First-principles data

## V segregant at the Al-terminated Rh(111)/α-Al₂O₃(0001) coincidence interface, most stable interstitial site, one solute atom per 0.75 nm², matched at 3:1 surface cells, rotated by 30°, Al₂O₃ strained by -2.2% and -2.2%
r2SCAN results
remark: not checked against measurements; an idealized interface, with no sites tried inside the Al2O3; the cell's two interfaces act on each other across the thin layer; the host has moments that may be an artifact
impurity segregation energy with respect to the substitutional position in bulk Rh (negative = attractive): 0.80 eV

## Ni at the Σ9 (114)[1-10] symmetric tilt grain boundary in fcc Rh, substituting on the most open Rh site, one solute atom per 1.23 nm²
r2SCAN results
remark: this method missed its lab check
impurity segregation energy with respect to the substitutional position in bulk Rh (negative = attractive): 0.05 eV